Simulation summary

organosilicate glass (SiCOH) with one methyl group to three Si (modelled as Si30C10O55H30), reaction Si-CH3 + H2 → Si-H + CH4 of one molecule with one Si-CH3 bond, at one 1.83 Å bond picked for a low transition state, with the attacked Si bonded to 3 O and 1 C, and the leaving C to 3 H and 1 Si at angles of 107°, 112° and 113° to the bond by r2SCAN+rVV10 (remark: the glass is a bond-switching model; other bonds change too) → zero-point vibrational energy (ZPVE) correction to the saddle-point energy relative to the free molecule and the gas-free glass 0.13 eV
a-Si:H supercell of composition H12Si108 (hydrogen atomic fraction 10%), reaction Si-Si + H2 → Si-H + H-Si of one molecule with one Si-Si bond, for a typical Si–Si bond of 2.44 Å, with 4 Si neighbors on the attacked atom and 4 on the leaving atom, whose other bonds make angles of 99°, 107° and 132° with this bond by r2SCAN+rVV10 (remark: a learned potential made the glass; other bonds change too; some cells of the glass have a lower form; the highest of 4 saddles; rough, as the saddle's unstable mode wasn't resolved) → zero-point vibrational energy (ZPVE) correction to the saddle-point energy relative to the free molecule and the gas-free glass 0.02 eV
hydrogen-terminated 4H-SiC (000-1) with bilayer-height steps, reaction SiH2(g) + H* → SiH3* (insertion in a surface bond) at a surface Si atom at a step's edge, 2.62 nm² supercell by r2SCAN+rVV10 (remark: a structure isn't fully relaxed) → zero-point energy correction to the transition-state energy relative to the separated reactants 0.07 eV, change in zero-point energy on adsorption, before reaction 0.10 eV, zero-point vibrational contribution to the energy of reaction, with the separated reactants as the zero of energy and the product as the final state 0.14 eV
vitreous SiO2, reaction Si-O + HBr → Si-Br + H-O of one molecule with one Si-O bond, one site chosen for a low-lying TS, d(Si–O) = 1.64 Å, ∠Si–O–Si = 128°, 4 O on the attacked Si, 2 Si on the leaving O by r2SCAN+rVV10 (remark: a learned potential made the glass; rough, as the saddle's unstable mode wasn't resolved) → zero-point vibrational energy (ZPVE) correction to the saddle-point energy relative to the free molecule and the gas-free glass 0.09 eV
amorphous MoO3 with an OH density of 4.1 nm⁻², as a model of native Mo oxide, reaction C3H9OSi* + H2 → C3H10OSi + H* at a full inhibitor layer of (dimethylamino)trimethylsilane (bound by SiMe3(NMe2) + H* → SiC3H9* + C2H7N; 2.7 per nm²), surface cell area 1.46 nm² by r2SCAN+rVV10 (remark: one patch of a glass that a learned potential made) → zero-point energy correction to the transition-state energy relative to the separated reactants 0.12 eV
clean Si0.5Ge0.5(001)-2×1, strained to the lattice of Si (−2.0%), reaction AsH3(g) → AsH2* + H* (dissociative adsorption; AsH2 goes to the Ge atom and H to the Si atom) at the two atoms of one dimer (bare Si and bare Ge), 2.36 nm² cell by r2SCAN+rVV10 (remark: one random arrangement of the alloy) → zero-point energy correction to the transition-state energy relative to the separated reactants -0.05 eV, zero-point vibrational contribution to the energy of reaction, with the separated reactants as the zero of energy and the product as the final state 0.06 eV
Si(100)-(2×1), with one H on each dimer atom, reaction Si-H* + MoCp2H2 → Si-MoH2(C5H5)* + CpH (MoCp2H2 = bis(cyclopentadienyl)dihydridomolybdenum), 1.18 nm² cell by r2SCAN+rVV10 → zero-point energy correction to the transition-state energy relative to the separated reactants -0.04 eV
Si32P4O74 model of phosphosilicate glass with one phosphorus atom per eight silicon atoms, reaction P-O + H2 → P-H + H-O of one molecule with one P-O bond, one scissile bond (1.58 Å, chosen for a low TS), attacked P center bound to 4 O, leaving-group O to 1 P and 1 Si at 143° to the scissile bond by r2SCAN+rVV10 (remark: the glass is a bond-switching model; the highest of 2 saddles; the H passes by way of another atom; a higher saddle may lie on the way) → zero-point vibrational energy (ZPVE) correction to the saddle-point energy relative to the free molecule and the gas-free glass 0.11 eV
hydroxylated monoclinic ZrO2(-111), with 4.5 bridging OH per nm², carrying the product of O-H* + Ru(EtCp)2 → O-Ru(EtCp)* + EtCpH, reaction Ru(EtCp)* + H2 → RuH* + EtCpH, surface cell area 1.33 nm² by r2SCAN+rVV10 (remark: the precursor's own reaction is doubtful) → zero-point energy correction to the transition-state energy relative to the separated reactants 0.18 eV
vitreous CaMgSi2O6, reaction Mg-O + H2O → Mg-OH + H-O of one molecule with one Mg-O bond, at one 2.01 Å bond picked as typical, with the attacked Mg bonded to 6 O, and the leaving O to 1 Si, 2 Mg and 1 Ca at angles of 100°, 110° and 126° to the bond by r2SCAN+rVV10 (remark: a learned potential made the glass; other bonds change too; the attacked bond doesn't fully break) → zero-point vibrational energy (ZPVE) correction to the saddle-point energy relative to the free molecule and the gas-free glass 0.12 eV, zero-point energy correction to the reaction energy (relative to the free gas and the empty glass) 0.15 eV
amorphous hydrogenated silicon-rich nitride (SiN:H) with 13 atomic percent hydrogen (simulation cell Si52N56H16), reaction Si-Si + H2O → Si-OH + H-Si of one molecule with one Si-Si bond, cleaving one typical 2.34 Å bond, attacked Si center with 3 N and 1 Si ligands, leaving Si with 2 N and 2 Si, angles to the bond at the leaving atom 98°, 118° and 121° by r2SCAN+rVV10 (remark: the glass is a bond-switching model; leaves out any barrier to the bond's final parting) → zero-point vibrational energy (ZPVE) correction to the saddle-point energy relative to the free molecule and the gas-free glass -0.05 eV
organosilicate glass (SiCOH) with two methyl groups to three Si (modelled as Si27C18O45H54), reaction Si-CH3 + H2 → Si-H + CH4 of one molecule with one Si-CH3 bond, at one 1.83 Å bond picked as typical, with the attacked Si bonded to 3 O and 1 C, and the leaving C to 3 H and 1 Si at angles of 109°, 110° and 113° to the bond by r2SCAN+rVV10 (remark: the glass is a bond-switching model; other bonds change too) → zero-point vibrational energy (ZPVE) correction to the saddle-point energy relative to the free molecule and the gas-free glass 0.14 eV
vitreous HfSiO4, reaction Hf-O + H2O → Hf-OH + H-O of one molecule with one Hf-O bond, attack at the Hf of one HfO6 unit, 2.07 Å bond taken as typical, leaving O shared by 3 Hf at 98° and 138° to this bond by r2SCAN+rVV10 (remark: a learned potential made the glass; other bonds change too; the attacked bond doesn't fully break) → zero-point vibrational energy (ZPVE) correction to the saddle-point energy relative to the free molecule and the gas-free glass -0.01 eV, zero-point energy correction to the reaction energy (relative to the free gas and the empty glass) 0.09 eV
amorphous SiBCN with 8 at.% H (Si28B24N54C8H10 model), reaction B-C + H2 → B-H + H-C of one molecule with one B-C bond, single representative site, B-C length 1.61 Å, attacked B coordination 2 N + 1 C, leaving C coordination 1 B + 3 Si, angles at C of 102, 110 and 132 deg to the bond by r2SCAN+rVV10 (remark: the glass is a bond-switching model; other bonds change too; this glass's gap and easiest reactions may be those of defects) → zero-point vibrational energy (ZPVE) correction to the saddle-point energy relative to the free molecule and the gas-free glass 0.16 eV
non-crystalline SiOₓ of composition x = 1.5 (Si44O66 cell), reaction Si-Si + NH3 → Si-NH2 + H-Si of one molecule with one Si-Si bond, cleaving one typical 2.29 Å bond, attacked Si center with 2 O and 2 Si ligands, leaving Si with 1 O and 3 Si, angles to the bond at the leaving atom 101°, 104° and 110° by r2SCAN+rVV10 (remark: the glass is a bond-switching model; other bonds change too) → zero-point vibrational energy (ZPVE) correction to the saddle-point energy relative to the free molecule and the gas-free glass -0.02 eV
vitreous Si2N2O, reaction Si-N + H2O → Si-OH + H-N of one molecule with one Si-N bond, attack at the Si of one SiN4 unit, 1.75 Å bond taken as typical, leaving N shared by 3 Si at 90° and 151° to this bond by r2SCAN+rVV10 (remark: a learned potential made the glass) → zero-point vibrational energy (ZPVE) correction to the saddle-point energy relative to the free molecule and the gas-free glass 0.09 eV, zero-point energy correction to the reaction energy (relative to the free gas and the empty glass) 0.16 eV
bixbyite In2O3(111) ALD starting surface with 3.4 bridging hydroxyls (OH) per nm², reaction O-H* + MoO2Cl2 → O-MoO2Cl* + HCl (first ligand exchange), 1.78 nm² supercell by r2SCAN+rVV10 → zero-point energy correction to the transition-state energy relative to the separated reactants -0.08 eV, zero-point vibrational energy (ZPVE) correction to the reaction energy between separated reactants and separated products -0.10 eV
amorphous SiO2 (OH/Si = 1/6, modeled as Si36O75H6), reaction Si-OH + H2O → Si-OH + H2O of one molecule with one Si-OH bond, for cleavage of one typical Si–O bond of length 1.6 Å, Si center bound to 4 O, departing O bound to 1 H and 1 Si, Si–O–H angle 126° by r2SCAN+rVV10 (remark: the glass is a bond-switching model) → zero-point vibrational energy (ZPVE) correction to the saddle-point energy relative to the free molecule and the gas-free glass 0.03 eV
hydrogenated amorphous silicon carbonitride (SiCN:H) with 39% H (modelled as Si36N22C28H54), reaction Si-N + H2 → Si-H + H-N of one molecule with one Si-N bond, at one 1.78 Å bond picked as typical, with the attacked Si bonded to 3 N and 1 C, and the leaving N to 3 Si at angles of 120° and 125° to the bond by r2SCAN+rVV10 (remark: the glass is a bond-switching model; other bonds change too; the highest of 3 saddles; a higher saddle may lie on the way) → zero-point vibrational energy (ZPVE) correction to the saddle-point energy relative to the free molecule and the gas-free glass 0.15 eV
amorphous LaAlO3, reaction La-O + NH3 → La-NH2 + H-O of one molecule with one La-O bond, at one 2.45 Å bond picked as typical, with the attacked La bonded to 6 O, and the leaving O to 1 Al and 3 La at angles of 99°, 112° and 121° to the bond by r2SCAN+rVV10 (remark: a learned potential made the glass; other bonds change too; the attacked bond doesn't fully break; a higher saddle may lie on the way) → zero-point vibrational energy (ZPVE) correction to the saddle-point energy relative to the free molecule and the gas-free glass 0.03 eV
vitreous Ta2O5, reaction Ta-O + HF → Ta-F + H-O of one molecule with one Ta-O bond, at a typical Ta–O–Ta linkage of 145°, breaking bond 1.84 Å, target Ta bonded to 6 O, leaving O to 2 Ta by r2SCAN+rVV10 (remark: a learned potential made the glass; other bonds change too; the attacked bond doesn't fully break; a higher saddle may lie on the way) → zero-point vibrational energy (ZPVE) correction to the saddle-point energy relative to the free molecule and the gas-free glass 0.04 eV
borophosphosilicate glass with three B and two P to 14 Si (modelled as Si28B6P4O75), reaction B-O + NH3 → B-NH2 + H-O of one molecule with one B-O bond, at one 1.35 Å bond picked as typical, with the attacked B bonded to 3 O, and the leaving O to 1 B and 1 Si at an angle of 149° to the bond by r2SCAN+rVV10 (remark: the glass is a bond-switching model) → zero-point vibrational energy (ZPVE) correction to the saddle-point energy relative to the free molecule and the gas-free glass -0.01 eV, zero-point energy correction to the reaction energy (relative to the free gas and the empty glass) 0.08 eV
bare silicon (001) wafer surface, 2×1 reconstructed, reaction PH3(g) → PH2* + H* (dissociative adsorption; PH2 goes to the Si atom and H to the Sb atom) at the two atoms of one dimer (bare Si and bare Sb), 2.36 nm² supercell by r2SCAN+rVV10 → zero-point energy correction to the transition-state energy relative to the separated reactants -0.04 eV, zero-point vibrational contribution to the energy of reaction, with the separated reactants as the zero of energy and the product as the final state 0.02 eV
amorphous SiOC (9 at.% C, no H, modeled as Si42C10O64), reaction Si-O + NH3 → Si-NH2 + H-O of one molecule with one Si-O bond, one site chosen for a low-lying TS, d(Si–O) = 1.67 Å, ∠Si–O–Si = 158°, 4 O on the attacked Si, 2 Si on the leaving O by r2SCAN+rVV10 (remark: the glass is a bond-switching model) → zero-point vibrational energy (ZPVE) correction to the saddle-point energy relative to the free molecule and the gas-free glass 0.11 eV, zero-point energy correction to the reaction energy (relative to the free gas and the empty glass) 0.08 eV